1. tetragonal Mg4Pd5Au (P4/mmm, No. 123), (110) facet, 9.1 Å thin film: PET-MAD-S 1.6 (machine-learned potential) surface energy 1.20 J/m²
2. tetragonal ordered Ga0.6Al0.4As (I-4m2, No. 119), (100) facet, 4.0 Å thin film: DFT (LDA) (remark: doubtful: it includes the strain energy of another functional's geometry) surface energy 0.70 J/m²
3. cubic YbIr (Pm-3m, No. 221), (110) facet, 6.9 Å thin film: DFT-PBEsol surface energy 1.58 J/m²
4. monoclinic LiTlHgTe2 (C2/m, No. 12), (110) facet, 8.6 Å thin film: r²SCAN+SOC (remark: doubtful: it includes the strain energy of another functional's geometry) surface energy 0.25 J/m²